Calculated properties

With r²SCAN, we obtain for Ag1 S1 Se1 Tl1 (I212121) a volume per atom of 27 Å^3/atom.
Calculations on Ga2 Mg1 Se2 Te2 (C2) (+1% (100) biaxial strain) with r²SCAN yield a total (electronic + ionic) dielectric constant of 10.